{"compound": "intermediate in the aqueous oxidation of the Si-Si bond of Si(OH)-Si at a corner of a ten-atom cage cut from silicon and capped with H, as on a (111) face (a cluster model of silicon) by H2SO5", "system": "3 further explicit waters, etchant at 1 mol/L, its parts already together, multistep oxidation; at this point: adduct", "method": "ωB97M-V/SMD//B3LYP-D4", "Wiberg index of the scissile Si–Si bond to the leaving group": 0.91, "IAO partial charge of the central Si [e]": 0.65, "IAO partial charge of the leaving silicon atom [e]": 0.20}
{"compound": "Al(dmap)I2 adsorbed on Al-terminated NiAl(100)", "system": "dmap: 1-dimethylamino-2-propoxide", "method": "detailed balance with unit sticking on rev-vdW-DF2", "remark": "this method missed its lab check on binding energies; some starts fell apart, so it may be short-lived", "common logarithm of the desorption rate coefficient k_des in s⁻¹ at 200 °C": -11.9, "common logarithm of the desorption rate coefficient k_des in s⁻¹ at 300 °C": -6.6, "common logarithm of the desorption rate coefficient k_des in s⁻¹ at 400 °C": -2.9}
{"compound": "Ru at the Σ5 (310)[001] symmetric tilt grain boundary in bcc W", "system": "substituting for W, 6.3 solute atoms per nm²", "method": "LAK + Landauer transport", "remark": "the same calculation in r2SCAN missed its lab check on pure metals' clean boundaries; the solute changed the boundary's structure; the functionals differ widely on the added resistance; may not be converged", "ΔRA relative to the clean boundary [fΩ m²]": 0.21, "specific resistance (resistance × area) [fΩ m²]": 1.50, "mean electron reflection probability [%]": 53.4, "conductance per area from the Landauer formula [×10¹⁵ S/m²]": 0.3567}
{"compound": "wurtzite aluminum nitride", "system": "complex of a N self-interstitial and Si replacing Al, charge -1, spin 1/2, about C1 symmetry, nucleus: Al with 4 N at 1.86 to 1.90 Å, 4.98 Å from the atom with the most spin", "method": "HSE06", "remark": "this charge is never the stable one", "²⁷Al quadrupolar coupling constant [MHz]": 2.83, "asymmetry parameter of the electric-field-gradient (EFG) tensor": 0.53, "N↑ − N↓ in the atom's Voronoi cell [electrons]": 0.007, "local s-channel spin population (PAW-sphere projection) [electrons]": 0.003, "net p-electron spin within the atom's projector augmented-wave sphere [electrons]": 0.002}
{"compound": "Sn diffusion in bulk fcc Rh", "method": "GGA-PBEsol", "remark": "the same calculation in r2SCAN missed its lab check", "energy barrier for migration of the pair formed by Sn on a Rh site and a Rh vacancy [eV]": 2.06}
{"compound": "a shorted capacitor of tetragonal (P4mm) PbZr0.5Ti0.5O3 (001) between Ni(001) electrodes", "system": "17 cation planes thick, ending in (Zr,Ti)O2, ordered alloy, fcc Ni strained to fit the film, abrupt single-domain model", "method": "r2SCAN+rVV10", "remark": "not checked against measurements", "lower principal misfit strain in the electrode fitted to the film (+ tensile, − compressive) [%]": 2.8, "first principal strain ε1 of the electrode lattice-matched to the film (tension positive) [%]": 2.8}
{"compound": "rutile germania", "space_group": "No. 136", "system": "Cu replacing Ge, net spin 3 μB at charge 0 and 2 μB at charge -1", "method": "HISS", "remark": "such values missed their lab check", "classical (Franck-Condon) emission energy for radiative electron capture at charge 0 [eV]": 2.77, "vertical valence-band-to-defect transition energy, initial charge 0 [eV]": 2.27}
{"compound": "elementary step Al(C2H5)3* + * → Al(C2H5)2* + C2H5* on Al-terminated Ni2Al3(10-11)", "method": "r2SCAN+rVV10//rev-vdW-DF2", "remark": "the same calculation in rev-vdW-DF2 missed its lab check; no saddle, as the path falls straight to the products; a reactant or product has no intact minimum", "highest energy on the proposed pathway, relative to the vapor-phase reactant [eV]": -1.59}
{"compound": "gallium(III) nitride", "space_group": "No. 186", "system": "interstitial Be atom at an edge-type threading dislocation (a-type), Burgers vector 1/3⟨11-20⟩, line along [0001], glide plane (1-100), core structure: 5/7 ring, one defect per 10.4 Å of line", "method": "r²SCAN", "shortest interatomic distance from Be in the bulk crystal (charge state +2) [Å]": 1.67, "q_Löwdin(Be), bulk, defect charge +2 [e]": 1.62}
{"compound": "gas-phase homolytic dissociation of AlF3(py) into AlF2(py) and an F atom", "system": "py: pyridine", "method": "CCSD(T)//ωB97X-D3(BJ)", "remark": "not checked against measurements", "bond dissociation energy D_0 [eV]": 7.20}
{"compound": "α-cristobalite SiO2(101) with 4.9 single silanols per nm²", "system": "band of the bend of OH bonded to Hf (mixed with the motion of the slab's own bonds; torsion of OH bonded to Si; one mode per cell) at the reacting site before the step Hf-O-H* + ZnEt2 → Hf-O-ZnEt* + C2H6 (earlier: HfCl4 binds at O-H and loses Cl as HCl, then H2O replaces the grafted group's Cl with OH, releasing HCl (three times)), 1.6 nm² cell", "method": "r2SCAN+rVV10", "remark": "not checked against measurements; less sure, as it couples to atoms that were held", "infrared band strength per cell for out-of-plane polarisation [km/mol]": 5.2}
{"compound": "the reaction H2O* → OH* + H* on Mo(321) precovered with 7.2 Br per nm²", "system": "1.11 nm² cell", "method": "harmonic transition-state theory on r2SCAN+rVV10//rev-vdW-DF2", "remark": "the same calculation in rev-vdW-DF2 missed its lab check on clean surfaces' barriers; any barrier to entering the layer is left out", "log10(reaction probability per collision from the gas) at 300 °C, site blocking by the layer ignored": -0.2}
{"compound": "amorphous Ga-Zn-O with Ga:Zn = 2:1", "system": "O atom (neighbours Ga at 1.86 Å (which has 4 O), Ga at 1.90 Å (4 O), Zn at 2.08 Å (4 O), Zn at 2.11 Å (4 O)), defect-free, quenched sample 2, 1 eV broadening, energy scale calibrated to ZnO's measured peak", "method": "r2SCAN with half a core hole", "remark": "not checked against measurements; a learned potential made the glass", "oxygen K-edge photoabsorption cross section at peak 1 of 3 [Mb]": 1.25, "O K-edge absorption cross section at the 2nd of 3 peaks [Mb]": 1.23, "absolute height of the 3rd of 3 oxygen K-edge absorption peaks [Mb]": 0.81}
{"compound": "O vacancy holding two H in amorphous In-Ga-Zn oxide (In:Ga:Zn = 3:2:1)", "system": "mean over sites", "method": "HSE06 (relaxed in HSE06) + transition-state theory with r2SCAN prefactors", "remark": "a learned potential made the glass; not checked against measurements; in r2SCAN it would probably ionise first at some sites", "log10 of the lowest-barrier reaction rate (per second) from two H on metals to one H on metal and a hydroxyl at 100 °C in charge state 0": -2.5, "log10 of the lowest-barrier reaction rate (per second) from two H on metals to one H on metal and a hydroxyl at 250 °C in charge state 0": 1.9, "log10 of the lowest-barrier reaction rate (per second) from two H on metals to one H on metal and a hydroxyl at 400 °C in charge state 0": 4.4}
{"compound": "ZrO2:La,Cl (P21/c monoclinic) with 6.25% cation-site La and 3.12% anion-site Cl", "system": "stress-free, one quasi-random Zr30La2O62Cl2 cell", "method": "r2SCAN+rVV10", "effective coordination number of chlorine": 3.7, "mean bond length around Cl [Å]": 2.652}
{"compound": "H2_ads + I_ads -> HI_ads + H_ads on Ti5Si3(0001) (mixed Si/Ti-terminated)", "method": "rev-vdW-DF2", "remark": "this method missed its lab check; the program warned about an electronic state; the barrier may be too low, as DFT didn't follow the whole path", "activation energy Ea (reference: reactants adsorbed separately) [eV]": 2.69}
{"compound": "amorphous In-Zn-O with In:Zn = 1:2", "system": "O atom (bonded to 2 In and 2 Zn; 3.55 Å from the defect) at interstitial H (charge -1; as a hydroxyl; nearest metals Zn at 2.5 Å, In at 2.8 Å, Zn at 2.9 Å, Zn at 3.1 Å and In at 3.1 Å)", "method": "r²SCAN", "remark": "such values missed their lab check; a learned potential made the glass; it may ionize in a larger cell; metals trap two of the electrons, and in HSE06 such forms are almost never as stable as charge +1", "nuclear quadrupole coupling constant C_Q of ¹⁷O [MHz]": -2.40, "EFG tensor asymmetry": 0.59}
{"compound": "interface-adjacent H interstitial in the HfO2/GaN(0001) heterostructure", "system": "2.5 Å into the GaN from interface 1, the Ga face, (0001), of GaN against HfO2, bonded to 1 N at charge +1, bonded to 3 Ga at charge -1", "method": "TASK", "remark": "one site in one model; the same calculation in HSE06 missed its lab check", "effective correlation energy U_eff at charge state 0 [eV]": -2.12}
{"compound": "hydroxylated hexagonal (wurtzite) ZnO(10-10) with terminal OH at 3.0, bridging OH at 3.0 and H2O at 3.0 per nm²", "system": "surface O atom (bonded to H and Zn, and to Sn of the adsorbate; donating an H bond to O; 0.1 Å below the adsorbate-free surface's top heavy atom; one of 2 alike) beside the adsorbed product of the step O-H* + Sn(NMe2)4 → O-Sn(NMe2)3* + HNMe2, coverage 0.75 per nm²", "method": "HSE06 ΔSCF on r2SCAN+rVV10 geometries", "remark": "its lab check passed, but had no case like this; the product may have lower forms", "O 1s binding energy (referenced to the vacuum level of the adsorbate-free surface, calibrated to one measured line) [eV]": 535.95, "binding energy offset of the oxygen 1s photoemission peak from the substrate's own peak [eV]": 1.00}
{"compound": "gas-phase reaction Hf(CH3O)4 + N2H4 → Hf(NH2NH)(CH3O)3 + CH3OH", "method": "PBE0-D3(BJ)//ωB97X-D3(BJ)", "remark": "the same calculation in ωB97M-V missed its lab check on transition metals' reaction enthalpies", "H(products) − H(reactants) at 298 K [kJ mol⁻¹]": 41.4}
{"compound": "zinc-blende gallium(III) arsenide", "space_group": "No. 216", "system": "complex of interstitial H and B replacing Ga, charge 0, spin 1/2, about C3v symmetry, nucleus: Ga with 4 As at 2.45 to 2.46 Å, 10.49 Å from the atom with the most spin, mean of 3 alike", "method": "r2SCAN on HSE06 geometries", "remark": "the isotropic part lacks core polarization; in a test radical the isotropic part was over 25% off the all-electron value", "gallium-69 contact hyperfine constant [MHz]": 7.60, "b(⁶⁹Ga) (axial hf term, A∥ = a + 2b) [MHz]": 0.20}
{"compound": "gaseous La(allyl)3", "system": "name: tris(allyl)lanthanum", "method": "ωB97M-V without VV10//ωB97X-D3(BJ)", "remark": "not checked against measurements", "static isotropic electronic polarizability α_iso [Å3]": 24.2}
{"compound": "am-In2O3", "system": "O atom (bonded to 3 In; 3.23 Å from the defect) at an O vacancy with one H 2.6 Å away (charge -1; as H on metal; the missing O was bonded to 4 In; the metals nearest to the vacant site are In at 1.8 Å, In at 2.1 Å, In at 2.3 Å, In at 3.0 Å and In at 3.9 Å)", "method": "LAK on r2SCAN geometries", "remark": "such values missed their lab check; a learned potential made the glass; it may ionize in a larger cell; metals trap two of the electrons, and in HSE06 such forms are almost never as stable as charge +1", "nuclear quadrupole coupling constant C_Q of ¹⁷O [MHz]": 3.50}
{"compound": "gas-phase silylation reaction Rh(CH2CHCH2)3 + Si2Cl6 → Rh(CH2CHCH2)2(SiCl3) + SiCl3CH2CHCH2", "method": "PW6B95-D3(BJ)//ωB97X-D3(BJ)", "remark": "not checked against measurements; part of the path wasn't followed, so the barrier may be higher", "ΔH‡(298 K) relative to separated reactants on the singlet surface [kJ mol⁻¹]": 103.7}
{"compound": "Ru_2/Si(100)-p(2×2), clean, asymmetric dimers", "system": "lowest form found, including any reaction with the surface", "method": "rev-vdW-DF2", "remark": "the same calculation in r2SCAN+rVV10 missed its lab check; an atom lies within the surface; the lowest form lies wholly beneath the top layer; it reacts with the surface, and a lower structure may well be missing", "energy released per atom when isolated adatoms aggregate into the cluster (positive if exothermic) [eV]": -0.70, "energy per atom above the bulk-metal reference [eV]": 0.16, "binding energy per atom relative to free atoms (positive = bound) [eV]": 7.00}
{"compound": "β-Si3N4(10-10) with 4.5 NH2/nm² and 4.5 NH/nm²", "system": "band of the wag of NH2 bonded to Si (mixed with the motion of the slab's own bonds; 6 modes per cell) at the reacting site before the step N-H* + HfCl4 → N-HfCl3* + HCl, 1.3 nm² cell", "method": "rev-vdW-DF2", "remark": "not checked against measurements; less sure, as it couples to atoms that were held", "infrared band strength per cell for out-of-plane polarisation [km/mol]": 180}
{"compound": "product complex for the gas-phase ligand-exchange reaction HfF4 + SiCl(CH3)3 → HfClF3 + SiF(CH3)3", "system": "singlet", "method": "r2SCAN-D4//ωB97X-D3(BJ)", "remark": "not checked against measurements", "ΔH_298 with respect to the isolated reactants [kJ mol⁻¹]": -79.5}
{"compound": "initially bare 4H-SiC(11-20), after adsorbing 7.5 HF per nm²", "system": "1.07 nm² cell", "method": "r2SCAN+rVV10", "remark": "from a provisional projection", "back-bond strength as mean ICOHP before modification, C–Si bonds that stay intact at surface C bonding to 1 added H [eV]": -8.61, "mean ICOHP of the intact C–Si back bonds after modification, for surface C bonded to 1 added H [eV]": -7.47}
{"compound": "complex of one oxygen vacancy and 2 hydrogen atoms near the interface of orthorhombic-phase Hf0.5Zr0.5O2(100) on amorphous Al2O3", "system": "0.0 Å into the amorphous Al2O3 from interface 1", "method": "HSE06", "remark": "one site in one model; a metastable level; the passivant doesn't stay bonded at the defect; its depth differs with its charge; this method missed its lab check", "ε(+3/+2) above the valence band of orthorhombic-phase Hf0.5Zr0.5O2 [eV]": 1.50}
{"compound": "γ-InSe (R3m) with Cl on 6.25% of the Se sites (1.1×10²¹ cm⁻³)", "system": "bulk layered crystal, periodic array of neutral dopants, site beside 3 In (in its layer's upper half, along z), at the undoped r2SCAN+rVV10 lattice, no spin-orbit coupling", "method": "r2SCAN on r2SCAN+rVV10 geometries", "remark": "not checked against measurements; the sampled k-points may miss some valleys", "Fermi energy measured from the bottom of the conduction band in the dopant-free host with as many added electrons and a uniform neutralizing background [eV]": 0.853}
{"compound": "layered hexagonal (held flat) AlN with Mg on 16.7% of the cation sites and Si on 16.7% of the cation sites", "system": "clamped to the wurtzite phase's (0001) plane at +1% biaxial strain, one quasi-random Al32Mg8Si8N48 cell", "method": "r2SCAN+rVV10", "effective coordination number of nitrogen": 3.6, "mean bond length around N [Å]": 1.836}
{"compound": "surface dissociation step Hf(NH3)Cl4* + * → Hf(NH3)Cl3* + Cl* on Hf/N-terminated HfN(100)", "method": "RPBE//rev-vdW-DF2", "Ea from the adsorbed reactant [eV]": 0.92}